Simulation summary

With r2SCAN+rVV10, we obtain for a surface Mo atom (bonded to 10 Mo, and to C of the adsorbate; level with the adsorbate-free surface's top heavy atom; one of 2 alike) beside intact adsorbed benzene on bare Mo(110) (coverage 0.89 per nm²) a smallest bonded Mo–Mo distance of 2.65 angstrom, a longest Mo-Mo bond distance of 3.16 angstrom and a Mo–C(ads) bond length of 2.47 angstrom.